- potassium metaniobate (Amm2, no. 38), strained +1.5% in shear between [001] and [100]: r²SCAN (remark: doubtful) harmonic average of the effective mass of holes over crystal directions 1.611 m_0
- BiScO3 (Pcca): MS1 calculated smallest direct gap 2.463 eV